Q: What does r2SCAN+rVV10 give for Zr₂TeSe₆ in C2/m?
A: The hole effective mass (harmonic mean over directions) is 0.990 m_e.

Q: What does LDA give for CsMgAgSe₂ in Cmme?
A: The calculated Eg^dir is 1.932 eV.

Q: What does HSE06 give for ScBi₂SbS₆ in P1 (-2.4% [001] uniaxial strain)?
A: The calculated Eg^dir is 2.459 eV.

Task: estimate the r2SCAN+D3(BJ) result for BiSbSTeSe in Cm.
Answer: effective mass of electrons 0.36 m_e